Computed values

| formula | space group | case | functional | remark | result |
|---|---|---|---|---|---|
| CuIr2Si3Sr2 | Amm2, No. 38 | - | PET-OMat-S (machine-learned potential) | - | volume 19 Å³ per atom |
| Be2P4SiSn(100) slab | I-4, No. 82 | 7.8 Å thick film | PBEsol | - | surface energy 1.2 J/m² |
| BiClO2Pb | P21/m, No. 11 | As-on-Bi substitution, 1 in every 8 substituted | mBEEF | doubtful: it includes the strain energy of another functional's geometry | substitution energy 0.3 eV |
| H6Mg2Ru(111) slab | Fm-3m, No. 225 | 15.2 Å thick film | vdW-DF-C09 | - | electron affinity 2.2 eV |
| Y6PdIn2 | P-62m | - | HSE06 | - | density of states within about 0.4 eV of the Fermi level 1.036 states/eV per atom |
| Ag2Pd5(100) slab | C2/c, No. 15 | 12.3 Å thick film | PBEsol | - | work function 5.0 eV |
| Ag2CdSeSiTe3 | Cm, No. 8 | - | HISS+SOC | - | electron effective mass 0.13 electron masses |
| AlN3Zr4 | P63/mmc, No. 194 | neutral vacancy on the N sublattice (site 1 of 2), supercell size: 48 atoms | N12 | - | density of states within about 0.4 eV of the Fermi level 0.318 states/eV per atom |
| Au2GaSr | P63/mmc, No. 194 | Pt-on-Au substitution, 1 in every 16 substituted | mBEEF | - | density of states within about 0.4 eV of the Fermi level 0.421 states/eV per atom |
| InLaO(100) slab | P4/nmm, No. 129 | 10.1 Å thick film | r2SCAN | - | density of states within about 0.2 eV of the Fermi level 0.207 states/eV per atom |
| Ag2In | Cmcm | (001) surface, 12.0 Å film | PBEsol | - | density of states within about 0.2 eV of the Fermi level 0.288 states/eV per atom |
| AlC2Hf4Se(11-20) slab | P-6m2, No. 187 | 8.3 Å thick film | r2SCAN | - | surface energy 2.2 J/m² |
| LaZrSi | P4/nmm | - | sX-LDA | - | calculated band gap 0.0 eV |
| CuGeHfSi | P4/nmm, No. 129 | - | PBEsol | - | calculated band gap 0.0 eV |
| Ba2Cl2NiO10Te4 | P-1, No. 2 | neutral vacancy on the Te sublattice (3-fold site), 38-atom supercell, elemental reference states | HSE06 | doubtful | formation energy 7.5 eV |
| At3Cd | C2, No. 5 | - | DD-r²SCANH | - | calculated widest gap near the Fermi level 2.782 eV; calculated gap between filled and empty levels 2.782 eV |
| CPd3 | R-3c, No. 167 | - | HSE06 | - | volume 13 Å³ per atom |
| LiNbO2 | P63/mmc | Al substituting for Nb, 1 in 8 | RS-DDH | - | calculated gap between filled and empty levels 0.614 eV |
| MgV2O4 | I41/amd | Ta substituting for Mg, 1 in 4 | HSE06 | not the ground state; doubtful: the cell's symmetry or starting geometry may have kept it from a lower structure | density of states within about 0.4 eV of the Fermi level 0.058 states/eV per atom |
| AlCaPt2Si | P4/nmm, No. 129 | - | r2SCAN | - | formation energy -1.1 eV per atom |
| PPd2(311) slab | Fm-3m, No. 225 | 8.5 Å thick film | vdW-DF3-opt2 | doubtful: it includes the strain energy of another functional's geometry | surface energy 1.3 J/m² |
| ordered Mo0.75W0.25Se2 | Imm2, No. 44 | - | HISS+SOC | - | calculated band gap 1.4 eV |
| Pt4Rh(0001) slab | R-3m, No. 166 | 11.2 Å thick film | PBEsol | - | calculated band gap 0.0 eV |
| S8Zr5 | R-3m, No. 166 | neutral vacancy on the Zr sublattice (site 2 of 3), supercell size: 26 atoms | PBEsol | - | density of states within about 0.4 eV of the Fermi level 0.259 states/eV per atom |